Calculated properties

otherwise H-covered Si(001)-2×1, band of the antisymmetric Si-H stretch of SiH3 bonded to Si (2 modes per cell) at the reacting site after the step Si2H6(g) → Si2H5* + H* (at the two atoms of one dimer (bare Si and bare Si)), 2.4 nm² cell / PBEsol (remark: not checked against measurements; the product may have lower forms; rough, from few k-points) / infrared intensity (per cell, summed over both in-plane directions): 130 km/mol
gas-phase reaction Y(nPr)3 → Y(nPr)2 + nPr / ωB97M-V//PBE0-D3(BJ) (remark: not checked against measurements) / bond dissociation enthalpy at 298 K: 287.8 kJ/mol / Gibbs energy of reaction at 298 K and 1 bar: 225 kJ/mol / Gibbs energy of reaction at 500 K and 1 bar: 182 kJ/mol / Gibbs energy of reaction at 700 K and 1 bar: 140 kJ/mol
model 2 of the a-SiO2/a-InGaZnO4 interface with a nearby O vacancy and added S, within non-crystalline InGaZnO4, 2.3 Å from interface no. 1 / HISS (remark: one site in one model; a metastable level in HSE06; the glass itself may hold the carrier; includes a wider rearrangement of the stack; the same calculation in HSE06 missed its lab check) / transition level above valence band of amorphous InGaZnO4 (+2/+1): 3.11 eV
free-standing (101) slab of polar orthorhombic (Pca21) Hf0.5Zr0.5O2 with 8 cation layers, polar axis c, Hf and Zr in alternate planes, with 1 × (O²⁻ added on the positive face and O²⁻ taken off on the negative face) per 37 Å² cell / r2SCAN+rVV10 (remark: not checked against measurements; it may have no barrier to the lower form; only metastable) / polar displacement in the film's middle as a share of the bulk's (along the bulk's direction): 157 % / polar displacement of the cations relative to the anions in the film's middle (in-plane magnitude): 0.274 Å / polar displacement of the cations relative to the anions in the film's middle (toward the positive face): 0.373 Å
pristine Mo(110), reaction MoCl5 → MoCl4* + Cl* at a full inhibitor layer of butanoic acid (bound by nPrCOOH → C4H7O* + O* + ½ H2; 3.9 per nm²), less one molecule per cell,, surface cell area 1.54 nm² / r2SCAN+rVV10 (remark: not checked against measurements; other bonds change too) / transition-state energy (relative to the separated reactants): -3.19 eV / reaction energy (from the separated reactants to the adsorbed products): -3.71 eV
β-trisilicon tetranitride (P63/m, No. 176), As_Si defect, μ_tot(q = 0) = 1 μB, μ_tot(q = -1) = 0 μB, q = 0 in a metastable atomic configuration / HISS (remark: it has rearranged away from the named sites; one charge is never the lowest (negative U); such values missed their lab check) / emission width at 0 K (electron capture at charge 0): 0.71 eV / emission width at 0 K (hole capture at charge -1): 0.69 eV
SiO2 on the {0001} faces of 4H-SiC, C atom (bonded to 1 C at 1.66 Å and 3 Si at 1.92 to 1.93 Å; bonded to the added C; 5.8 Å into the 4H-SiC from the interface at the C face (000-1) of 4H-SiC) at C on Si's site (charge 0; 6.4 Å into the 4H-SiC from the interface at the C face (000-1) of 4H-SiC) in a stack / HSE06 ΔSCF (remark: atoms' shifts narrowly missed their lab check; one small model of the interface) / core-level C 1s binding-energy shift (relative to the same atom without the defect): 0.69 eV
low quartz (silicon(IV) oxide), N_O-Al_Si complex, charge 0, spin 1, about C1 symmetry, nucleus: O with 1 Si at 1.59 Å and 1 Al at 1.70 Å, 2.71 Å from the atom with the most spin / r2SCAN on HSE06 geometries (remark: in a test radical the isotropic part was over 25% off the all-electron value) / isotropic ¹⁷O hyperfine coupling a: -9.02 MHz / axial ¹⁷O hyperfine coupling b (A∥ = a + 2b): -5.55 MHz
H-covered fluorite CoSi2(111) (Si-terminated substrate, 8.2 adatoms per nm², randomly placed and annealed), average of 2 samples, as-cut top layer 0.77 Å above the next (Co) layer, surface cell area 147 Å² / PBEsol + Boltzmann transport (remark: the same calculation in r2SCAN missed its lab check on pure metals) / diffuseness 1 - p of electron scattering (share of drift momentum lost, 0 if specular): 0.580 / added resistivity times thickness per surface of a thick film: 10.77 μΩ cm nm
rock-salt titanium(III) nitride (Fm-3m, No. 225) / optB88-vdW//rev-vdW-DF2 (remark: not checked against measurements) / harmonic free energy of formation at 200 °C (from solid Ti and N2 gas at 1 bar): -1.696 eV/atom / harmonic free energy of formation at 300 °C (from solid Ti and N2 gas at 1 bar): -1.647 eV/atom / harmonic free energy of formation at 400 °C (from solid Ti and N2 gas at 1 bar): -1.599 eV/atom
hydrolysis of the Ti–N bond by liquid water in the Ti(OH)3-NHTi(OH)3 cluster model of an oxidized titanium nitride surface, model with 3 extra explicit waters, bond hydrolysis in pure water / LC-ωPBE-D3(BJ)/SMD//B3LYP-D4 (remark: this method missed its lab check; the metal has fewer neighbors than in many solids, so may react far more easily than its film; the metal may hold too few waters; ωB97M-V's barriers on metals are below measured ones; forms with a further bridge, which can be much lower, were left out) / Gibbs energy barrier at 25 °C (largest rise from the reactants or any minimum reached first): 22.5 kJ/mol / log10 of the Eyring rate per bond in s⁻¹ (25 °C, in pure water): 8.8
SiOClBr⁺ → Br⁺ + SiOCl in the gas phase / ωB97M-V//ωB97X-D3(BJ) (remark: not checked against measurements) / dissociation energy at 0 K: 4.81 eV
aqueous [Hf(C6H5O7)(OH)2(H2O)2]⁻ ion, capped octahedral, singlet, ligand bound by 1 alcohol O and 2 carboxyl O, protonated at carboxyl O; ligand, in any protonation state: citrate / B3LYP-D4/C-PCM with no outer waters / O-H bond length of the most positive H: 0.971 Å / zero-point energy: 502.4 kJ/mol / coordination number of Hf: 7
dissociation of adsorbed SiCl2F2 into adsorbed SiClF2 and adsorbed Cl on the Ru/Si-terminated (110) surface of CsCl-type RuSi / RPBE//rev-vdW-DF2 (remark: the reactant is unbound in this method, so this means little) / activation barrier from the adsorbed reactant: 1.14 eV
SiF3CH3* → CH3* + SiF3* on the Si-terminated C49-TiSi2(021) surface (a < c < b) / RPBE//rev-vdW-DF2 / activation barrier from the adsorbed reactant: 2.31 eV / energy of the transition state relative to the gas-phase reactant: 2.38 eV
gaseous WO(NMe2)⁺, singlet, cation of: (dimethylamido)oxotungsten / ωB97M-V//ωB97X-D3(BJ) (remark: a ground state's spin is unsure; spin-contaminated) / electronic energy of the triplet relative to the singlet: 0.00 eV